DFT results

## GdIr₂P₂ [P3₂21, trigonal]
PBE+U results
calculated k-mesh bandgap (can be wider than the actual bandgap, values under 0.1 eV given as 0): 0.00 eV

## ErNi₄Ge₁₂ [Im3̄, cubic]
DFT (PBE) results
remark: 4f levels left out
calculated k-mesh bandgap (can be wider than the actual bandgap, values under 0.1 eV given as 0): 0.00 eV

## K₂AgCrF₆ [Fm3̄m, cubic]
DFT (r2SCAN) results
calculated k-mesh bandgap (can be wider than the actual bandgap, values under 0.1 eV given as 0): 2.85 eV

## Gd₈CoAl₃ [P6₃mc, hexagonal]
PBE+U results
calculated k-mesh bandgap (can be wider than the actual bandgap, values under 0.1 eV given as 0): 0.00 eV

## CaGdPt₂B₂ [Pmc2₁, orthorhombic]
PBE+U results
calculated k-mesh bandgap (can be wider than the actual bandgap, values under 0.1 eV given as 0): 0.00 eV

## RbMnVO₄ [R3̄, rhombohedral]
DFT (r2SCAN) results
calculated k-mesh bandgap (can be wider than the actual bandgap, values under 0.1 eV given as 0): 1.99 eV

## Tb7Ni4Sn13 [P4/m]
DFT (PBE) results
remark: 4f levels left out
calculated k-mesh bandgap (can be wider than the actual bandgap, values under 0.1 eV given as 0): 0.00 eV

## GdNdRh₂Cd₂ [Pnma, orthorhombic]
PBE+U results
remark: 4f levels left out
calculated k-mesh bandgap (can be wider than the actual bandgap, values under 0.1 eV given as 0): 0.00 eV

## Rb₃NaCo₂F₈ [P3̄m1, trigonal]
DFT (r2SCAN) results
calculated k-mesh bandgap (can be wider than the actual bandgap, values under 0.1 eV given as 0): 2.30 eV

## PbVBO4 [Cmce]
DFT (r2SCAN) results
calculated k-mesh bandgap (can be wider than the actual bandgap, values under 0.1 eV given as 0): 0.31 eV

## MnNiV2O6 [P-1]
PBE+U results
calculated k-mesh bandgap (can be wider than the actual bandgap, values under 0.1 eV given as 0): 0.83 eV

## NaCuCoO2 [Pnma]
PBE+U results
calculated k-mesh bandgap (can be wider than the actual bandgap, values under 0.1 eV given as 0): 0.00 eV

## cubic Rb₂KFeF₆
DFT (r2SCAN) results
calculated k-mesh bandgap (can be wider than the actual bandgap, values under 0.1 eV given as 0): 2.83 eV

## SmV₂Fe₁₀ [Immm, orthorhombic]
DFT (PBE) results
remark: 4f levels left out
calculated k-mesh bandgap (can be wider than the actual bandgap, values under 0.1 eV given as 0): 0.00 eV

## CsCrSiO₄ [Pnma, orthorhombic]
PBE+U results
calculated k-mesh bandgap (can be wider than the actual bandgap, values under 0.1 eV given as 0): 1.46 eV

## Dy2Ni3B6 [Cmmm]
DFT (PBE) results
remark: 4f levels left out
calculated k-mesh bandgap (can be wider than the actual bandgap, values under 0.1 eV given as 0): 0.00 eV